SrHgO2 (space group R-3m, rhombohedral) by QSGW → minimum vertical gap E_g,dir in qsGW 6.43 eV